transition-state theory on r2SCAN+rVV10 gives Mo(CO)6 adsorbed on a full inhibitor layer of butanal (bound by butanal → C4H7O* + ½ H2; 5.6 per nm²), less one molecule per cell, on clean TiN(100) (supercell area of 1.78 nm²) (remark: not checked against measurements; with estimated vibrations) a Arrhenius activation energy of molecular desorption (250 °C) of 0.45 eV, a log10 of the prefactor of molecular desorption in s⁻¹ (250 °C) of 16.4, a log10 of the rate constant of molecular desorption in s⁻¹ (150 °C) of 11.0, a log10 of the rate constant of molecular desorption in s⁻¹ (250 °C) of 12.0 and a log10 of the rate constant of molecular desorption in s⁻¹ (350 °C) of 12.7.

transition-state theory on HSE06-D3(BJ)//r2SCAN+rVV10 predicts that the reaction Ru(C5H5)* + H2 → RuH* + CpH on amorphous WO3 with 4.1 OH per nm² (a model of tungsten's native oxide), carrying the product of O-H* + RuCp2 → O-Ru(C5H5)* + CpH (A = 1.46 nm², P = 10 Pa) (remark: not checked against measurements; its electronic state is in doubt; one patch of a glass that a learned potential made; the precursor's own reaction is doubtful; the product can fall back, so it assumes a further step that takes 1 s; with estimated vibrations) has a log10 of the net rate per site in s⁻¹, ignoring competing reactions (150 °C) of -13.4, a log10 of the net rate per site in s⁻¹, ignoring competing reactions (250 °C) of -13.0, a log10 of the net rate per site in s⁻¹, ignoring competing reactions (350 °C) of -12.8 and a log10 of the net rate per site in s⁻¹, ignoring competing reactions (450 °C) of -12.6.

optB88-vdW//r2SCAN+rVV10 gives (1,3-cyclohexadiene)(methylcyclopentadienyl)iridium adsorbed on a full inhibitor layer of aniline (bound by aniline → C6H6N* + ½ H2; 5.4 per nm²) on pristine Cu(111) (supercell area of 1.48 nm²) (remark: not checked against measurements) a molecular adsorption energy (negative if bound) of -0.65 eV.

transition-state theory on HSE06-D3(BJ)//r2SCAN+rVV10 gives bis(ethylcyclopentadienyl)ruthenium adsorbed on a full inhibitor layer of (dimethylamino)trimethylsilane (bound by SiMe3(NMe2) + H* → SiC3H9* + C2H7N; 3.3 per nm²), less one molecule per cell, on Si0.5Ge0.5(100) with Si-OH and Ge-H on every dimer, zigzagging between the two sides of the row (A = 1.22 nm², P = 10 Pa) (remark: not checked against measurements; one random arrangement of the alloy; with estimated vibrations) a log10 of the equilibrium fractional coverage by the intact molecule, ignoring reactions (250 °C) of -5.6.

optB88-vdW//r2SCAN+rVV10 predicts that the reaction O-H* + MoCl5 → O-MoCl4* + HCl at a full inhibitor layer of (dimethylamino)dimethyl(octyl)silane (bound by SiMe2(nOct)(NMe2) + H* → SiC10H23* + C2H7N; 2.8 per nm²), less one molecule per cell, on amorphous SiO2 with 4.1 OH per nm² (1.45 nm² cell) (remark: not checked against measurements; one patch of a glass that a learned potential made; the reference layer relaxed to a lower form; the slab has a lower form) has a transition-state energy (relative to the separated reactants) of -0.12 eV, an activation barrier (from the adsorbed state) of 0.78 eV, a shift of the transition-state energy by the inhibitor (inhibited less uninhibited surface, each at its best site) of 0.51 eV, a reaction energy (from the separated reactants to the adsorbed products) of -0.15 eV and a reaction energy (from the separated reactants to the separated products) of -0.22 eV.

optB88-vdW//r2SCAN+rVV10 predicts that the reaction N-H* + Ru(EtCp)2 → N-Ru(EtCp)* + EtCpH (Ru(EtCp)2 = bis(ethylcyclopentadienyl)ruthenium) on aminated m-HfO2(001) with 3.8 bridging NH2/nm² and 3.8 bridging OH/nm² (supercell area of 1.06 nm²) (remark: r2SCAN+rVV10 missed its lab check on barriers; crowded by its periodic images; the slab has a lower form) has an activation barrier (from the adsorbed state) of 2.49 eV.

transition-state theory on rev-vdW-DF2//r2SCAN+rVV10 gives the reaction Ru(dmbd)(CO)2* + H2 → RuH(CO)2(dmbd·H)* on hydroxylated monoclinic ZrO2(-111), with 4.5 bridging OH per nm², carrying the product of Ru(dmbd)(CO)3 → Ru(dmbd)(CO)2* + CO (1.33 nm² cell, gas at 10 Pa) (remark: not checked against measurements; an unconfirmed saddle; the product can fall back, so it assumes a further step that takes 1 s; with estimated vibrations) a log10 of the net rate per site in s⁻¹, ignoring competing reactions (150 °C) of -15.9, a log10 of the net rate per site in s⁻¹, ignoring competing reactions (250 °C) of -14.8, a log10 of the net rate per site in s⁻¹, ignoring competing reactions (350 °C) of -14.1 and a log10 of the net rate per site in s⁻¹, ignoring competing reactions (450 °C) of -13.6.

HSE06-D3(BJ)//r2SCAN+rVV10 predicts that the reaction O-H* + MoF6 → O-MoF5* + HF at a full inhibitor layer of ethanol (bound by EtOH + OH* → C2H5O* + H2O; 5.4 per nm²), less one molecule per cell, on a-Al2O3 (7.2 OH/nm²) (supercell area of 1.11 nm²) (remark: not checked against measurements; one patch of a glass that a learned potential made; the slab has a lower form) has a shift of the transition-state energy by the inhibitor (inhibited less uninhibited surface, each at its best site) of 1.38 eV.